With r²SCAN+rVV10, we obtain for monoclinic In<sub>2</sub>SrCl<sub>8</sub> in #13 a nearest neighbours (In–Cl) of 2.37 Å and a nearest neighbours (Sr–Cl) of 3.00 Å.

With r²SCAN, we obtain for NbIr in P4/mmm a nearest neighbours (Nb–Ir) of 2.80 Å.

Calculations on triclinic C<sub>9</sub>H<sub>13</sub>Cl<sub>2</sub>N<sub>3</sub>O<sub>4</sub>PtS in #2 with r²SCAN+rVV10 yield a nearest neighbours (H–O) of 0.98 Å, a nearest neighbours (N–H) of 1.01 Å, a nearest neighbours (H–C) of 1.08 Å, a nearest neighbours (N–O) of 1.22 Å, a nearest neighbours (N–C) of 1.31 Å and a nearest neighbours (C–C) of 1.38 Å.

Calculations on Cu2NiTaO6 in P1 with r²SCAN+U yield a nearest neighbours (Ta–O) of 1.88 Å, a nearest neighbours (Cu–O) of 1.94 Å and a nearest neighbours (Ni–O) of 2.00 Å.

Calculations on orthorhombic La<sub>2</sub>LiRbS<sub>4</sub> in #63 with r²SCAN+rVV10 yield a nearest neighbours (Li–S) of 2.41 Å, a nearest neighbours (La–S) of 2.84 Å and a nearest neighbours (Rb–S) of 3.37 Å.

With r²SCAN, we obtain for cubic CuLiK<sub>2</sub>F<sub>6</sub> in #225 a nearest neighbours (Cu–F) of 1.90 Å, a nearest neighbours (Li–F) of 2.05 Å and a nearest neighbours (K–F) of 2.79 Å.

Calculations on AgCuZnSnTe4 in I-4 with r²SCAN+rVV10 yield a nearest neighbours (Cu–Te) of 2.55 Å, a nearest neighbours (Zn–Te) of 2.66 Å, a nearest neighbours (Ag–Te) of 2.75 Å and a nearest neighbours (Sn–Te) of 2.80 Å.

With r²SCAN, we obtain for CaTi2Rh2 in I4/mmm a nearest neighbours (Ti–Rh) of 2.52 Å and a nearest neighbours (Ca–Rh) of 3.26 Å.

With r²SCAN, we obtain for half-Heusler BiPdSc in #216 a nearest neighbours (Pd–Bi) of 2.80 Å and a nearest neighbours (Sc–Pd) of 2.80 Å.

With r²SCAN+rVV10, we obtain for La4RuSe2S in P2/m a nearest neighbours (La–Ru) of 2.77 Å, a nearest neighbours (La–S) of 2.94 Å and a nearest neighbours (La–Se) of 3.04 Å.

With r²SCAN+U, we obtain for triclinic V<sub>3</sub>O<sub>5</sub>F in #2 a nearest neighbours (V–O) of 1.77 Å and a nearest neighbours (V–F) of 1.96 Å.

With r²SCAN, we obtain for tetragonal Cd<sub>3</sub>OsSc<sub>4</sub> in #123 a nearest neighbours (Sc–Os) of 2.78 Å and a nearest neighbours (Sc–Cd) of 3.05 Å.

With r²SCAN+rVV10, we obtain for Tl2InPaS5 in Cmc21 a nearest neighbours (In–S) of 2.39 Å, a nearest neighbours (Pa–S) of 2.56 Å and a nearest neighbours (Tl–S) of 3.00 Å.

With r²SCAN, we obtain for monoclinic SnAlTi<sub>4</sub> in #12 a nearest neighbours (Ti–Ti) of 2.78 Å, a nearest neighbours (Ti–Al) of 2.83 Å and a nearest neighbours (Ti–Sn) of 2.88 Å.

With r²SCAN, we obtain for orthorhombic Ga<sub>3</sub>PtBa<sub>2</sub> in #25 a nearest neighbours (Ga–Ga) of 2.53 Å, a nearest neighbours (Pt–Ga) of 2.53 Å, a nearest neighbours (Ba–Ga) of 3.50 Å and a nearest neighbours (Ba–Pt) of 3.50 Å.

Calculations on NbVMoFe in F-43m with r²SCAN yield a nearest neighbours (Nb–Fe) of 2.67 Å and a nearest neighbours (V–Mo) of 2.67 Å.

Calculations on tetragonal Ce<sub>3</sub>Ba<sub>4</sub>O<sub>10</sub> in #139 with r²SCAN yield a nearest neighbours (Ce–O) of 2.22 Å and a nearest neighbours (Ba–O) of 2.52 Å.

With r²SCAN+rVV10, we obtain for Tl2BaCeSe4 in P2/m a nearest neighbours (Ce–Se) of 2.82 Å, a nearest neighbours (Ba–Se) of 3.19 Å and a nearest neighbours (Tl–Se) of 3.20 Å.

With r²SCAN+U, we obtain for monoclinic UTl<sub>2</sub>I<sub>2</sub>Br<sub>4</sub> in #12 a nearest neighbours (U–Br) of 2.77 Å, a nearest neighbours (U–I) of 3.05 Å and a nearest neighbours (Tl–Br) of 3.44 Å.

With r²SCAN, we obtain for monoclinic TiInCoS<sub>3</sub> in #11 a nearest neighbours (Co–S) of 2.23 Å, a nearest neighbours (Ti–S) of 2.38 Å and a nearest neighbours (In–S) of 2.87 Å.

Calculations on Ba2BiCoO6 in I4/mmm with r²SCAN+U yield a nearest neighbours (Co–O) of 1.87 Å, a nearest neighbours (Bi–O) of 2.08 Å and a nearest neighbours (Ba–O) of 2.91 Å.

With r²SCAN, we obtain for In7Ga5 in Pmm2 a nearest neighbours (Ga–Ga) of 2.91 Å, a nearest neighbours (In–Ga) of 2.94 Å and a nearest neighbours (In–In) of 3.12 Å.

Calculations on monoclinic MgP<sub>3</sub>O<sub>9</sub> in #9 with r²SCAN yield a nearest neighbours (P–O) of 1.47 Å and a nearest neighbours (Mg–O) of 2.01 Å.

Calculations on tetragonal PdCoCaGe<sub>2</sub> in #119 with r²SCAN yield a nearest neighbours (Co–Ge) of 2.43 Å, a nearest neighbours (Pd–Ge) of 2.43 Å and a nearest neighbours (Ca–Ge) of 3.21 Å.